Computed values

Ti2TaB6 (No. 166) was studied in DFT (r2SCAN), where its enthalpy of formation equals -1.01 eV per atom.
BiW4(N2)(N3)23 (No. 1) was studied in HSE06+D3, where its enthalpy of formation equals 0.67 eV per atom.
Cs3WAsSe3 (No. 62) was studied in DFT (r2SCAN), where its enthalpy of formation equals -0.99 eV per atom.
Within hybrid DFT (HSE06), Li3Ga5N6 (No. 8) is found to have an enthalpy of formation of -0.51 eV per atom.